First-principles data

CrZnN$_{2}$ in P6$_{3}$mc by DFT-PBEsol -> average DOS within approximately ±0.4 eV of the Fermi level 0.113 states/eV per atom
Ru$_{2}$Mn$_{2}$ScLuSi$_{4}$ in C222 by DFT-r2SCAN -> average DOS within approximately ±0.4 eV of the Fermi level 0.342 states/eV per atom, degree of spin polarisation around E$_{F}$ 15.63 %, largest atomic spin magnetic moment 3.045 μB
HfFe2Al in Fm-3m by AM05 -> average DOS within approximately ±0.4 eV of the Fermi level 1.016 states/eV per atom, degree of spin polarisation around E$_{F}$ -48.08 %, largest atomic spin magnetic moment 0.513 μB
3R-TaSe$_{2}$ by DFT-r2SCAN -> average DOS within approximately ±0.4 eV of the Fermi level 0.628 states/eV per atom
CrMnB$_{2}$ in I$\bar{4}$m2, m/n superlattice, m = 1, n = 1 by DFT-r2SCAN -> average DOS within approximately ±0.4 eV of the Fermi level 0.475 states/eV per atom, degree of spin polarisation around E$_{F}$ -8.38 %, largest atomic spin magnetic moment 2.183 μB
Mn$_{2}$WVTa$_{4}$ in P4/mmm, m/n superlattice, m = 2, n = 2 by mBEEF -> average DOS within approximately ±0.4 eV of the Fermi level 0.733 states/eV per atom
CdMgMo$_{6}$ in P$\bar{4}$m2, m/n superlattice, m = 2, n = 2 by BLYP (remark: doubtful: the average over energy may be far from the value at the Fermi level itself, and can even change the other way) -> average DOS within approximately ±0.4 eV of the Fermi level 0.812 states/eV per atom
AuCuTi in P6/mmm, m/n superlattice, m = 1, n = 1 by DFT-r2SCAN -> average DOS within approximately ±0.4 eV of the Fermi level 0.693 states/eV per atom
In$_{4}$SeS in R3m, m/n superlattice, m = 1, n = 1 by DFT-HSE06 -> average DOS within approximately ±0.4 eV of the Fermi level 0.284 states/eV per atom
NbTaN$_{2}$ in Pmma, m/n superlattice, m = 3, n = 3 by rev-vdW-DF2 -> average DOS within approximately ±0.4 eV of the Fermi level 0.192 states/eV per atom
rock-salt VC in Fm-3m by WC -> average DOS within approximately ±0.4 eV of the Fermi level 0.564 states/eV per atom
Ti$_{2}$Si in P4/nmm by DFT-PBEsol -> average DOS within approximately ±0.4 eV of the Fermi level 0.871 states/eV per atom, G$_{H}$ 48.72 GPa, Young's modulus (Voigt–Reuss–Hill average) 131.0 GPa, elastic modulus C$_{11}$ 159.5 GPa, elastic modulus C$_{12}$ 142.0 GPa, elastic modulus C$_{13}$ 90.77 GPa